Simulation summary

At the revPBE level, MoNiSi [F-43m, No. 216] shows a mean density of states in a window of roughly ±0.2 eV centred on EF of 0.992 states/eV per atom, a Fermi velocity averaged over the Fermi surface of 2.086 10⁵ m/s, a spin polarisation of the electronic states near the Fermi level of 21.51 % and a largest local magnetic moment (spin contribution) of 0.857 Bohr magnetons.

At the PBE+D4 level, Mg6AuAg [P4/mmm, No. 123] (P4/mmm-ordered, unlike-pair fraction 67%) (remark: doubtful: it includes the strain energy of another functional's geometry) shows an E − E(P4/mmm order, 33% unlike pairs) of 3.326 meV atom⁻¹.

At the MACE-MPA-0 (machine-learned potential) level, TaSiC2 [P3m1, No. 156] shows a cell volume per atom of 11.8 Å3/atom.

According to r2SCAN, ordered MnSe0.75Te0.25 [Pmm2, No. 25] (-2.4% [100] uniaxial strain) has a theoretical bandgap energy of 0.55 eV.

At the PBE level, MnGeS2 [C2/m, No. 12] shows a theoretical bandgap energy of 0.16 eV.

At the RPBE level, NaAgClBr [R3m] (-0.75% biaxial strain in the (0001) plane) shows a cell volume per atom of 26.3 Å3/atom.

According to PBEsol, Pb3GeSn2 [Imm2, No. 44] ((010)-plane biaxial strain: +1.5%) has a cell volume per atom of 36.5 Å3/atom.

According to PBEsol, tetragonal PTO [P4mm, No. 99] has a frequency of the lowest Γ-point optical mode (negative values denote imaginary frequencies) of 89.30 cm^-1, an average electronic part of the relative permittivity of 7.187, a n∞ (orientational average) of 2.681 and a linear birefringence (e-ray index minus o-ray index) of -0.109. Experiment gives PbTiO3 (P4mm) an electronic permittivity of 6.25 and a refractive index of 2.75 (tetragonal, at 589 nm).

According to HSE06, PtSbF [P3m1, No. 156] (pressure: 2 GPa) has a theoretical bandgap energy of 0.00 eV.

According to PET-OMat-S (machine-learned potential), ordered Cd0.2Mg0.8O [I-4m2, No. 119] ((001)-plane biaxial strain: -2.4%) has a cell volume per atom of 12.9 Å3/atom.

According to PET-OMAD-S (machine-learned potential), MgLa6Al [P4/mmm, No. 123] (+3% [001] uniaxial strain) has a cell volume per atom of 30.8 Å3/atom.

According to PET-OMAD-S (machine-learned potential), PbGe [F-43m, No. 216] has a cell volume per atom of 31.6 Å3/atom.

At the PBE level, SrHfCu2Sb4 [P4mm, No. 99] shows a ΔHf of -0.36 eV per atom.

At the WC level, ordered Si0.75Ge0.25O2 [C2, No. 5] (shear strain of +2.25% between the [010] and [001] directions) shows a theoretical bandgap energy of 4.84 eV.

At the rSCAN level, Ga2Al2AsP3 [Fmm2, No. 42] (+2% [010] uniaxial strain) (remark: doubtful) shows a CBM effective mass of 0.19 m0.

At the PBEsol level, NiAs-type chromium antimonide (FM state) shows a unit-cell parameter a of 3.945 Å, a lattice parameter c of 5.726 Å, a calculated density of 7.476 g/cc and an average nearest-neighbour interatomic distance of 2.690 Å. When CrSb (NiAs type, P63/mmc) is measured, a = 4.11, c = 5.46 Å. When CrSb (hexagonal, P63/mmc) is measured, the density is 7.11 g/cm³ (298 K).